Computed values

C on O's site with added H near the interface of amorphous Al2O3 on amorphous InGaZn4O7, 0.3 Å into the amorphous Al2O3 from interface 1 | TASK (remark: one site in one model; the same calculation in HSE06 missed its lab check) | Fermi level above the amorphous InGaZn4O7 VBM at which charge states +1 and -1 have equal formation energy 1.59 eV
N replacing O, plus added H, near the interface of an amorphous HfO2 layer on amorphous InGaZn4O7, 0.5 Å deep in a-InGaZn4O7, measured from interface 1 | TASK (remark: one site in one model; the glass itself may hold the carrier; the passivant doesn't stay bonded at the defect; a nearby site is lower; a lower state of another sort isn't counted; includes a wider rearrangement of the stack; its depth differs with its charge; the same calculation in HSE06 missed its lab check) | Fermi level above the amorphous InGaZn4O7 VBM at which charge states +6 and +4 have equal formation energy 0.24 eV